With r²SCAN, we obtain for grain-boundary Si in bcc Ta, S3 (111)[11̄0] symmetric tilt boundary (most favorable segregation site, 1 solute per 0.76 nm²) a nearest Ta neighbor distance of the Si solute of 2.54 angstrom, a Bader charge on the Si solute atom of -1.29 e and a V_Voronoi of the Si solute of 15.6 Å3.